Simulation summary

[PBEsol] ScAuGa (space group P63mc): calculated bandgap energy = 0.00 eV